{"compound": "low-density non-crystalline InGaZnO4 (mass density 5.53 g/cm³)", "system": "In atom (bonded to 4 O; to 5 O without the defect; 2.80 Å from the defect) at an O vacancy (charge +2; the missing O was bonded to 3 In and 1 Zn; nearest metals In at 2.2 Å, In at 2.4 Å, In at 2.8 Å, In at 3.3 Å and Zn at 3.5 Å)", "method": "HSE06 on r²SCAN geometries", "remark": "such values missed their lab check, which had only other elements; a learned potential made the glass; includes a lasting rearrangement of the glass", "quadrupole coupling C_Q of ¹¹⁵In [MHz]": -333}